Computed values

Formula & Symmetry & Method & Calculated band gap [eV] \\
\hline
ordered PbZr$_{0.5}$Ti$_{0.5}$O$_3$ & P4/mmm & PBE0 & 3.58 \\